Computed values

Mo(C6H6)(NH2) adsorbed on the Mo/N-terminated (001) surface of β-Mo2N by rev-vdW-DF2 → minimum Mo(ads)-Mo(surf) bond distance 2.77 Å, shortest C-Mo distance (adsorbate C, surface Mo) 2.61 Å, shortest N-Mo distance (adsorbate N, surface Mo) 2.11 Å, longest Mo-C bond length in the adsorbate 2.35 Å, maximum C–C bond distance in the adsorbate 1.44 Å, molybdenum–nitrogen bond length in the adsorbate 2.12 Å
Mo((CH3)3CN) on the Mo(321) surface by rev-vdW-DF2 → minimum Mo(ads)-Mo(surf) bond distance 2.39 Å, shortest N-Mo distance (adsorbate N, surface Mo) 2.09 Å, maximum C–C bond distance in the adsorbate 1.54 Å, molybdenum–nitrogen bond length in the adsorbate 2.11 Å, carbon–nitrogen bond length in the adsorbate 1.49 Å